Crystal	Symmetry	System	Functional	Remark	Result
monoclinic Ge4 Mo1 Ru1	P21/m, No. 11	(100) surface plane, slab thickness = 18.9 Å	r2SCAN	-	density of states within about 0.2 eV of the Fermi level 0.349 states/eV per atom
D011 NiAl3	-	(001) surface plane, slab thickness = 9.6 Å	BEEF-vdW	-	density of states within about 0.2 eV of the Fermi level 0.353 states/eV per atom
MnGa2S4	R3m	-	LDA	-	density of states within about 0.2 eV of the Fermi level 0.326 states/eV per atom; spin polarisation near the Fermi level -4.98 %; largest spin moment on one atom 3.946 μB
tetragonal Cr1 Ta2	I4/mmm, No. 139	(001) surface plane, slab thickness = 14.5 Å	r2SCAN	-	density of states within about 0.2 eV of the Fermi level 0.814 states/eV per atom
trigonal As1 S2 Y3	P-3m1, No. 164	(10-10) surface plane, slab thickness = 13.6 Å	SOGGA	-	density of states within about 0.2 eV of the Fermi level 0.431 states/eV per atom
NbIr3	P63/mmc	-	PBEsol	-	density of states within about 0.2 eV of the Fermi level 0.373 states/eV per atom
Y3Au2Ga	P4/mmm	(110) surface, 10.0 Å film	HISS	-	density of states within about 0.2 eV of the Fermi level 0.475 states/eV per atom
tetragonal In8 Se1	I4/mmm, No. 139	(110) surface plane, slab thickness = 16.0 Å	r2SCAN	-	density of states within about 0.2 eV of the Fermi level 0.363 states/eV per atom
tetragonal Pd1 Ti1 Zr1	P4/nmm, No. 129	(100) surface plane, slab thickness = 7.9 Å	PBEsol	doubtful: the average over energy may be far from the value at the Fermi level itself, and can even change the other way	density of states within about 0.2 eV of the Fermi level 1.152 states/eV per atom
tetragonal Al5 Ni2 Pt2 Rh1	P4/mmm, No. 123	(110) surface plane, slab thickness = 8.3 Å	r2SCAN+rVV10	-	density of states within about 0.2 eV of the Fermi level 0.392 states/eV per atom
Rh1 Sr1 Zn1	-	slab cut parallel to the (100) plane, thickness ≈ 9 Å, indices referred to the ordered cell, Cu substituted for the outermost Rh	PBEsol	doubtful	density of states within about 0.2 eV of the Fermi level 0.635 states/eV per atom
tetragonal In1 Ni2 Np2	P4/mbm, No. 127	(100) surface plane, slab thickness = 10.5 Å	PBEsol	not the ground state	density of states within about 0.2 eV of the Fermi level 3.083 states/eV per atom; spin polarisation near the Fermi level 78.10 %; largest spin moment on one atom 3.510 μB
Sc2Hf3N4	P-3m1	-	BEEF-vdW	-	density of states within about 0.2 eV of the Fermi level 0.332 states/eV per atom
Pd6SiSb2	P-62m	(10-10) surface, 18.1 Å film	MVS	-	density of states within about 0.2 eV of the Fermi level 0.316 states/eV per atom
rhombohedral Al1 S2 Sn1	R-3m, No. 166	(11-20) surface plane, slab thickness = 8.6 Å	SCAN+rVV10	-	density of states within about 0.2 eV of the Fermi level 0.225 states/eV per atom
NbNi8	-	(100) film, about 11 Å thick ({110} on the underlying cubic axes), with Co for the outermost Ni	HSE06	-	density of states within about 0.2 eV of the Fermi level 0.274 states/eV per atom; spin polarisation near the Fermi level -0.70 %; largest spin moment on one atom 2.297 μB
orthorhombic Ge3 Y2	Immm, No. 71	(001) surface plane, slab thickness = 4.2 Å	r2SCAN	-	density of states within about 0.2 eV of the Fermi level 1.027 states/eV per atom
hexagonal Cu1 Ga1 La1	P-62m, No. 189	(10-10) surface plane, slab thickness = 6.1 Å	PBEsol	-	density of states within about 0.2 eV of the Fermi level 0.869 states/eV per atom
L12 Pt3Ag	Pm-3m, No. 221	(311) surface plane, slab thickness = 7.1 Å	SOGGA	doubtful	density of states within about 0.2 eV of the Fermi level 1.232 states/eV per atom
hexagonal Pt3 Sn1	P63/mmc, No. 194	(0001) surface plane, slab thickness = 9.2 Å	vdW-DF2	-	density of states within about 0.2 eV of the Fermi level 0.718 states/eV per atom
trigonal C1 N2 Nb1 Ta2	P3m1, No. 156	(11-20) surface plane, slab thickness = 4.4 Å	r2SCAN+SOC	-	density of states within about 0.2 eV of the Fermi level 0.780 states/eV per atom
hexagonal Al1 Pt5	P-62m, No. 189	(10-10) surface plane, slab thickness = 8.3 Å	HSE06	-	density of states within about 0.2 eV of the Fermi level 0.547 states/eV per atom
tetragonal Mo5 Ta4 Ti1	P4/mmm, No. 123	(110) surface plane, slab thickness = 9.0 Å	r2SCAN+D3(BJ)-ATM	-	density of states within about 0.2 eV of the Fermi level 0.888 states/eV per atom
eta-Ti3N2	-	(11-20) surface plane, slab thickness = 8.9 Å	HSE06	-	density of states within about 0.2 eV of the Fermi level 0.363 states/eV per atom
tetragonal Ir1 Ni2 Rh1	I-4m2, No. 119	(100) surface plane, slab thickness = 5.4 Å	r2SCAN	-	density of states within about 0.2 eV of the Fermi level 1.710 states/eV per atom
Au4 Pd1 Sc1	-	slab cut parallel to the (010) plane, thickness ≈ 9 Å, indices referred to the ordered cell, Cu substituted for the outermost Au	PBEsol	-	density of states within about 0.2 eV of the Fermi level 0.524 states/eV per atom
hexagonal Ta1 Ti2	P6/mmm, No. 191	(10-11) surface plane, slab thickness = 11.3 Å	HSE06	doubtful: the cells may differ in a second way, such as a distortion that only some of them made, so their differences needn't come from the stated change	density of states within about 0.2 eV of the Fermi level 1.109 states/eV per atom
rhombohedral Au1 Ba1 O2	R-3m, No. 166	-	SG4	-	density of states within about 0.2 eV of the Fermi level 1.510 states/eV per atom; mean Fermi velocity 1.527 10⁵ m/s
monoclinic Ba3 Pd2 Zn4	C2/m, No. 12	(110) surface plane, slab thickness = 8.3 Å	MVS	-	density of states within about 0.2 eV of the Fermi level 0.605 states/eV per atom
CaC6	R-3m	-	v2-sregTM	-	density of states within about 0.2 eV of the Fermi level 0.208 states/eV per atom
monoclinic Cr1 Ru2	C2/m, No. 12	(100) surface plane, slab thickness = 9.3 Å	PBEsol	-	density of states within about 0.2 eV of the Fermi level 1.168 states/eV per atom
rhombohedral Al6 Cu7	R-3m, No. 166	(10-11) surface plane, slab thickness = 8.3 Å	r2SCAN+D3(BJ)	-	density of states within about 0.2 eV of the Fermi level 0.334 states/eV per atom